Calculated properties

crystal	case	functional	remark	energy of the activated complex relative to the reactant in the gas phase [eV]
the reaction CH3CH2OH* → CH3CH2O* + H* on Ru(0001) precovered with 1.9 (MeCp) per nm²	1.59 nm² cell	RPBE//rev-vdW-DF2	any barrier to entering the layer is left out	0.87
Si₂H₆(a) → SiH₃SiH₂(a) + H(a) on the Rh(211) surface with a preadsorbed chlorine density of 5.6 atoms/nm²	surface cell area 1.07 nm²	r2SCAN+rVV10//rev-vdW-DF2	the same calculation in rev-vdW-DF2 missed its lab check on clean surfaces' barriers; the saddle has no imaginary mode on a rigid slab; the saddle is mainly another motion than the bond's breaking; the slab's lower magnetic state isn't used	-0.29
reaction Ti(CH₃CH(CH₃)O)4* → Ti(CH₃CH(CH₃)O)3* + CH₃CH(CH₃)O* on Si-terminated C54-TiSi₂(111) precovered with 4.4 I per nm²	surface cell area 1.82 nm²	optB88-vdW//rev-vdW-DF2	the same calculation in rev-vdW-DF2 missed its lab check on clean surfaces' barriers; the surface itself rearranges; the layer rearranges into a higher form than its reference, and a lower one may exist; any barrier to entering the layer is left out; only an estimate, as no saddle converged	-0.38
bond-breaking step CH₃OH* → CH₂OH* + hydrogen adatom on molybdenum (321) with a preadsorbed CO density of 9.0 nm⁻²	surface cell area 1.11 nm²	optB88-vdW//rev-vdW-DF2	the same calculation in rev-vdW-DF2 missed its lab check on clean surfaces' barriers; the layer has a lower arrangement that the search missed; the search may have missed a lower arrangement of the layer; any barrier to entering the layer is left out	0.25
bond-breaking step (CH₃)₃CNH₂* → CH₃C(CH₂)(CH₃)NH₂* + hydrogen adatom on iridium (111) with a preadsorbed CH₂CHCH₂ density of 2.9 nm⁻²	surface cell area 1.03 nm²	rev-vdW-DF2	this method missed its lab check on clean surfaces' barriers; any barrier to entering the layer is left out	-0.41
reaction Ni(EtCp)2* → Ni(EtCp)* + (EtCp)* on Al/Ni-terminated NiAl(110) precovered with 11.0 H per nm²	surface cell area 1.64 nm²	rev-vdW-DF2	this method missed its lab check on clean surfaces' barriers; any barrier to entering the layer is left out	-0.28
reaction Al(CH3)3* → Al(CH3)2* + CH3* on Al/Sc-terminated Al3Sc(111) precovered with 2.5 (MeCp) per nm²	surface cell area 2.03 nm²	rev-vdW-DF2	this method missed its lab check on clean surfaces' barriers; the surface itself rearranges; the layer rearranges into a higher form than its reference, and a lower one may exist; may include a further rebuilding of the surface; any barrier to entering the layer is left out	-0.17